Simulation summary

At the DD-PBE0 on HSE06 geometries level, the Tc_Al defect in wurtzite aluminum nitride [P6_3mc, hexagonal] (charge +1, spin 1/2, about Cs symmetry, nucleus: N with 3 Al at 1.90 to 1.92 Å and 1 Tc at 1.96 Å, 1.96 Å from the atom with the most spin, mean of 2 alike) shows an isotropic part of the nitrogen-14 hyperfine tensor of -1.85 MHz, a ¹⁴N dipolar HFCC A_dip (A∥ = A_iso + 2A_dip) of 1.88 MHz, a CQ(¹⁴N) of -1.32 MHz and an atomic spin population (Voronoi partitioning) of 0.021 electrons.

At the DD-PBE0 on HSE06 geometries level, the (Al_Si–B_Si) defect complex in Si2N2O (disilicon dinitride oxide) [Cmc2_1, orthorhombic] (charge +1, spin 3/2, about C1 symmetry, nucleus: N with 1 B at 1.59 Å, 1 Si at 1.78 Å and 1 Al at 1.89 Å, with the most spin) shows an isotropic part of the nitrogen-14 hyperfine tensor of 10.2 MHz, a ¹⁴N dipolar HFCC A_dip (A∥ = A_iso + 2A_dip) of 13.3 MHz, a CQ(¹⁴N) of 4.77 MHz and an atomic spin population (Voronoi partitioning) of 0.853 electrons.